Calculated properties

The reaction H* + H* → H2(g) (recombinative desorption) at neighbouring atoms of two dimers in one row (Ge-H and Ge-H) on otherwise adsorbate-free Ge(001)-2×1 at +1.5% in-plane strain (A = 2.64 nm² per surface cell) was studied in r²SCAN+rVV10, where its H-H distance at the transition state (a bond that the reaction forms) equals 1.07 Å, its Ge-H distance at the transition state (a bond that the reaction breaks, shorter of two) equals 1.82 Å, its Ge-H distance at the transition state (a bond that the reaction breaks, longer of two) equals 1.83 Å and its lower bound on the transition state's imaginary frequency equals 1090 cm-1.